Calculated properties

[PBE] CsLa4Sb2 (P4/mmm, tetragonal): theoretical density = 5.40 g cm⁻³, energy relative to competing phases = 150 meV atom⁻¹, E_coh per atom = 3.92 eV atom⁻¹, DOS at the Fermi level = 1.26 per eV per atom
[r²SCAN] Gd3O4Br (P4/mmm, tetragonal): theoretical density = 7.20 g cm⁻³, energy relative to competing phases = 105 meV atom⁻¹, E_coh per atom = 6.51 eV atom⁻¹
[r²SCAN] TbPtP (P-6m2, hexagonal): theoretical density = 11.17 g cm⁻³, energy relative to competing phases = -77 meV atom⁻¹, DOS at the Fermi level = 0.37 per eV per atom
[r²SCAN] Na2EuO2 (P-3m1, trigonal): theoretical density = 5.13 g cm⁻³, energy relative to competing phases = 129 meV atom⁻¹, E_coh per atom = 3.97 eV atom⁻¹, DOS at the Fermi level = 0.30 per eV per atom
[r²SCAN] Zr6N7 (C2/m, monoclinic): theoretical density = 5.77 g cm⁻³, energy relative to competing phases = 155 meV atom⁻¹, E_coh per atom = 6.93 eV atom⁻¹, DOS at the Fermi level = 0.43 per eV per atom
[r²SCAN] Cu5Ga (P-62m, hexagonal): theoretical density = 9.05 g cm⁻³, energy relative to competing phases = -3 meV atom⁻¹, E_coh per atom = 3.79 eV atom⁻¹, DOS at the Fermi level = 0.27 per eV per atom
[PBEsol] AcGaGe (Imma): theoretical density = 8.22 g cm⁻³, DOS at the Fermi level = 0.28 per eV per atom
[r²SCAN] Sm2PtGe3 (Pmm2, orthorhombic): theoretical density = 9.14 g cm⁻³, energy relative to competing phases = 33 meV atom⁻¹, DOS at the Fermi level = 0.40 per eV per atom